DFT results

the gas-phase ion-pair formation e⁻ + MoCl3(NCMe)2 → MoCl3(NCMe)⁻ + MeCN⁺ + e⁻ (NCMe: acetonitrile) was studied in PBE0-D3(BJ)//ωB97X-D3(BJ) (remark: not checked against measurements), where its thermochemical threshold E_th(0 K) equals 10.66 eV. Within r2SCAN+rVV10, planar-constrained hexagonal h-AlN with 41.7% of the cations replaced by Lu (unstressed, disorder represented by a single Al28Lu20N48 quasirandom cell) (remark: not checked against measurements) is found to have an energy relative to the wurtzite phase of 127.6 meV per formula unit. Within optB88-vdW//r2SCAN+rVV10, the reaction O-H* + MoCl5 → O-MoCl4* + HCl at a full inhibitor layer of acetic acid (bound by AcOH + OH* → C2H3O2* + H2O; 3.4 per nm²) on amorphous SiO2 surface bearing 4.1 OH groups per nm² (1.45 nm² supercell) (remark: not checked against measurements; one patch of a glass that a learned potential made; the slab has a lower form) is found to have a ΔE‡ relative to the separated reactants of 1.18 eV, an activation barrier from the adsorbed state of 2.40 eV, an inhibitor-induced shift in transition-state energy (inhibited minus uninhibited surface, each at its best site) of 1.80 eV, a reaction energy from the separated reactants to the adsorbed products of -0.24 eV and a net reaction energy with reactants and products at infinite separation of 0.31 eV. zinc-doped ZrO2, monoclinic P21/c polymorph, 6.25% cation-site substitution, 3.12% of O sites vacant as compensation (unstressed, disorder represented by a single Zr30Zn2O62 quasirandom cell) was studied in r2SCAN meta-GGA (remark: not checked against measurements), where its ΔE vs. Pca2_1 equals -51.6 meV per formula unit. P segregated at the Σ3 (112)[1-10] symmetric tilt grain boundary in fcc Ir (one solute per 0.72 nm² of GB, occupying the Ir site that is most compressed) was studied in r2SCAN meta-GGA (remark: this method missed its lab check), where its ΔE_seg (bulk Ir substitutional reference, negative = exothermic segregation) equals -0.23 eV. the gas-phase ion-pair formation e⁻ + InMe(acac) → In(acac)⁺ + CH3⁻ + e⁻ (acac: acetylacetonato) was studied in B2GP-PLYP-D3(BJ)//ωB97X-D3(BJ) (remark: not checked against measurements), where its thermochemical threshold E_th(0 K) equals 8.52 eV. Within rev-vdW-DF2//r2SCAN+rVV10, the reaction AlMe2(OiPr) → AlMe(OiPr)* + Me* (AlMe2(OiPr) = isopropoxodimethylaluminium) at a full inhibitor layer of butanethiol (bound by BuSH → C4H9S* + ½ H2; 5.7 per nm²) on clean ruthenium (0001) surface (1.57 nm² supercell) (remark: not checked against measurements; the inhibitors move aside, over an unknown barrier) is found to have a reaction energy from the separated reactants to the adsorbed products of 1.72 eV. Within harmonic transition-state theory on RPBE//rev-vdW-DF2, the reaction WO2(CH3)Cl* → WO2Cl* + CH3* on W(110) (remark: an earlier saddle may be higher; the saddle is mainly another motion than the bond's breaking) is found to have a base-10 logarithm of the forward reaction rate constant in s⁻¹ at 200 °C of 5.1, a base-10 logarithm of the forward reaction rate constant in s⁻¹ at 300 °C of 6.3, a base-10 logarithm of the forward reaction rate constant in s⁻¹ at 400 °C of 7.2 and a log10 of the reverse reaction rate per site in s⁻¹ at unit coverages and 300 °C of 3.4. Au2SrGe2 in I4/mmm (after r2SCAN structural relaxation) was studied in HSE06 + Boltzmann transport with a constant relaxation time (remark: the same calculation in r2SCAN missed its lab check on Hall coefficients for a constant mean free path), where its 295 K ordinary Hall coeff. (low field, B along a, − for electrons, + for holes) equals 1.86 ×10⁻¹⁰ m³/C, its low-field ordinary R_H (295 K, H ∥ c) equals -0.668 ×10⁻¹⁰ m³/C and its ordinary Hall coefficient R_0 in the weak-field limit at 295 K, averaged over directions (negative for electron-like carriers) equals 1.02 ×10⁻¹⁰ m³/C. Within r2SCAN+rVV10, one rhenium atom on free-standing monolayer 1H-MoS2 with a vacancy of one molybdenum and all its six sulfur neighbours (remark: this method missed its lab check; includes a lasting relaxation of the sheet; the empty opening is metastable; a lower state that displaces an atom of the sheet isn't counted) is found to have an energy at the most stable site relative to bulk Re of 0.14 eV and an energy relative to an adatom on the pristine sheet at its deepest site of -6.13 eV. the gas-phase reaction SiCl3OCH(CH2N(CH3)2)(CH3) → SiCl3OC(CH2)(CH3) + HN(CH3)2 was studied in PBE0-D3(BJ) (remark: not checked against measurements), where its enthalpy change for the reaction at 298 K equals 85.5 kJ mol⁻¹ and its ΔS at 298 K and 1 bar equals 201 J/(mol K). Within r2SCAN meta-GGA, the Ga–O complex (Ga_{Zn}–O_{i}) in ZnGaInO4 in P2/m (Ga and Zn ordered in rows, charge -1, C1 symmetry, local vibrational mode: the only one found about its light atoms) (remark: its lab check passed, but had no case like this; further local modes may be missing) is found to have a harmonic ¹⁶O → ¹⁸O isotope shift for the defect O atom of -32.8 cm^-1. Within HISS, a substitutional nitrogen impurity (N_O) in amorphous In-Ga-Zn-O of composition In:Ga:Zn = 2:2:1 (mean over sites, Fermi level at the conduction band minimum, against ½N2 and ½O2) (remark: a learned potential made the glass; not checked against measurements, and a related check on crystals missed; a single hole may be bound too weakly) is found to have a defect formation energy E^f[X^q] for q = 0 of 4.78 eV. Within r2SCAN meta-GGA, a Mo interstitial in 4H-SiC (spin-polarized, total moment 3 μB at charge state +3 and 2 μB at charge state +2) (remark: the spin is unsure; this method missed its lab check) is found to have a (2+/3+) CTL above the VBM of 0.06 eV and a (2+/3+) CTL below the CBM of 2.55 eV. Within r2SCAN with HSE06 band edges, Ge at the P position in B3 AlP (remark: such peaks were too low in GaN; this method missed its lab check on levels) is found to have a peak emission energy E_em for electron capture at charge 0 (if radiative) of 0.99 eV. the gas-phase dissociation TiEtCl → TiCl + C2H5 was studied in PBE0-D3(BJ)//ωB97X-D3(BJ) (remark: not checked against measurements), where its bond cleavage energy at 0 K equals 2.46 eV. Within HSE06+rVV10 on r2SCAN+rVV10 geometries, one hafnium atom on an unsupported, defect-free hexagonal bilayer of SiO2 (remark: not checked against measurements; a trap on the path costs more to leave; assumes that the spin changes freely) is found to have a penetration barrier through the sheet from the landing site of 2.29 eV. the gas-phase reaction Hf(CH3)2Cp2 + cyclo[NHSiH2NHSiH2] → Hf(cyclo[NSiH2NHSiH2])(CH3)Cp2 + CH4 (second reactant: a molecular model of a silazane ring of two Si; surface modeled: silicon nitride) was studied in transition-state theory with Eckart tunneling on ωB97M-V//ωB97X-D3(BJ) (remark: not checked against measurements; a structure keeps a stray imaginary mode), where its log10 P_rxn (per collision, T = 100 °C, high-pressure limit) equals -13.7, its log10 P_rxn (per collision, T = 200 °C, high-pressure limit) equals -12.4, its log10 P_rxn (per collision, T = 300 °C, high-pressure limit) equals -11.6 and its log10 P_rxn (per collision, T = 400 °C, high-pressure limit) equals -11.0. The reaction Hacac → acac* + H* (by O-H scission, with the H going to the surface's N; Hacac = acetylacetone (enol)) on bare TiN(100) surface (1.16 nm² supercell) was studied in r2SCAN+rVV10 (remark: a structure isn't fully relaxed), where its Bader net atomic charge of the reacting Ti at the saddle point equals 1.98 e, its Bader net atomic charge of the reacting N at the saddle point equals -1.75 e and its Bader net atomic charge of the reacting H at the saddle point equals 0.56 e. Within RPBE on r2SCAN geometries, vacancy-assisted Ga migration in Al2Cu in I4/mcm (Al sublattice, paired with V_Al, rich limits at the elemental references or the onset of spontaneous vacancy formation, other compounds not considered) (remark: the same calculation in r2SCAN missed its lab check; an upper bound; diffusion in real samples may be far faster) is found to have a diffusion activation energy at the equilibrium vacancy concentration under Cu-rich conditions of 1.59 eV and a diffusion activation energy at the equilibrium vacancy concentration under Al-rich conditions of 1.82 eV. Bi5ZnK6 in Pmmn (after r2SCAN structural relaxation, unit cell with a < c < b) was studied in r2SCAN + SOC (remark: without dispersion, so weakly bound layers or chains may lie too far apart; its Fermi surface is small, so slight doping could change this greatly), where its G/A (ballistic) across (001) equals 0.00584 ×10¹⁵ S/m², its G/A (ballistic) across (100) equals 0.0895 ×10¹⁵ S/m², its G/A (ballistic) across (010) equals 0.00691 ×10¹⁵ S/m², its G/A (ballistic) across (110) equals 0.0843 ×10¹⁵ S/m², its G/A (ballistic) across (101) equals 0.0808 ×10¹⁵ S/m² and its G/A (ballistic) across (011) equals 0.00630 ×10¹⁵ S/m². Within ωB97X-D3(BJ), gaseous SnH3(SiH3) (name: trihydrido(silyl)tin) is found to have a Hirshfeld charge on Sn of 0.27 e, a partial charge (Hirshfeld) per terminal H on the central Sn of -0.09 e and a total charge of the silyl moiety in the Hirshfeld scheme of -0.02 e. Within rev-vdW-DF2, an ordered monolayer of the amine C18H39N (R-NH2 → RNH2*, R = octadecyl) on adsorbate-free anatase TiO2(101) (2-molecule cell, 3.45 molecules/nm²) (remark: not checked against measurements) is found to have a reaction energy per molecule relative to the uncoated surface and gas-phase molecules (negative = favorable) of -2.63 eV and a grafting energy per unit area from the vapour onto the ungrafted surface (negative = favourable) of -9.0 eV/nm². Within DFT-LDA, rutile-structured TiO2 with 2 aluminum substituted for titanium and 1 missing oxygen atom per 8 formula units ((110) film, biaxial strain ε = 0%, minimum-energy configuration among those sampled, Cm space group) (remark: not checked against measurements) is found to have an E(strained) − E(stress-free) of 0.0 meV per formula unit and an average in-plane normal stress (positive in tension) of 0.0 GPa. A loss peak (mostly the Si-H stretch of SiH bonded to three Si) in the infrared difference spectrum (after less before, reacting groups only, field normal to the surface, 20 cm-1 line width) of the step SiH2Cl2(g) → SiH2Cl* + Cl* (at two bonded surface atoms (bare Ge and bare Ge)) on (110)-oriented silicon with hydrogen surface termination outside the reaction site (cell area 1.3 nm²) was studied in r2SCAN+rVV10 (remark: the product may have lower forms), where its harmonic vibrational frequency equals 2140 cm^-1. a free pair of neutral aluminum and gallium atoms (lowest electronic state found, positive when Ga carries the partial positive charge) was studied in scalar-relativistic r2SCAN, where its electric dipole moment μ(r = 0.2 Å) equals -0.03 D, its electric dipole moment μ(r = 0.25 Å) equals -5.39 D, its electric dipole moment μ(r = 0.3 Å) equals -4.13 D, its electric dipole moment μ(r = 0.35 Å) equals -1.08 D, its electric dipole moment μ(r = 0.4 Å) equals 0.83 D and its electric dipole moment μ(r = 0.45 Å) equals 1.40 D. Within RPBE//rev-vdW-DF2, the reaction Ni(acac)2* → Ni(CH3C(O)CC(CH3)O)(acac)* + H* on Al/Ni-terminated NiAl(110) precovered with 12.2 Al per nm² (1.64 nm² cell, acac: acetylacetonate) (remark: it binds differently on the clean surface) is found to have a coverage-induced shift of the transition-state energy from its clean-surface value, both relative to the gas phase of -0.99 eV. Within PBEsol + Boltzmann transport with a constant mean free path, RhLa in Cmcm (after r2SCAN structural relaxation, unit cell with a < c < b) (remark: the same calculation in r2SCAN missed its lab check) is found to have a 295 K ordinary Hall coeff. (low field, B along a, − for electrons, + for holes) of -4.83 ×10⁻¹⁰ m³/C, an ordinary Hall effect (OHE) coefficient in a weak b-axis magnetic field at 295 K (negative for electrons) of 11.7 ×10⁻¹⁰ m³/C, a low-field ordinary R_H (295 K, H ∥ c) of -19.1 ×10⁻¹⁰ m³/C and an ordinary Hall coefficient R_0 in the weak-field limit at 295 K, averaged over directions (negative for electron-like carriers) of -4.05 ×10⁻¹⁰ m³/C. the gas-phase reaction AlEt2Cl + H2O → AlEt2(OH) + HCl was studied in PBE0-D3(BJ) (remark: not checked against measurements), where its ΔH(298 K) of reaction equals 36.3 kJ mol⁻¹ and its reaction entropy change at 298 K, 1 bar equals -2 J/(mol K). Ti(OtBu)4 adsorbed on bare C54-TiSi2(001) (0.64 intact molecules per nm²) was studied in r2SCAN+rVV10 (remark: not checked against measurements; partly dissociated, with a bond stretched by over 18%; the thin slab distorts; the surface is metastable, as it has a lower form), where its ΔE_ads (negative means binding) equals -3.12 eV. Within rev-vdW-DF2, Si2Cl6 on CoSi2(111) with Si termination and an Co precoverage of 2.7 per nm² (surface cell area 1.12 nm²) is found to have a net QTAIM charge on the adsorbate of -0.11 e, a work function change upon adsorption, ΔΦ of -0.68 eV and a highest harmonic wavenumber of the adsorbate of 576 cm^-1. Interstitial N in BN in F-43m (charge +1, spin 1, about D2d symmetry, nucleus: B with 4 N at 1.49 to 1.57 Å, 1.49 Å from the atom with the most spin, mean of 4 alike) was studied in r2SCAN on HSE06 geometries, where its e²qQ/h for ¹¹B equals 1.10 MHz and its site spin magnetisation (Voronoi-cell integration) equals 0.030 electrons.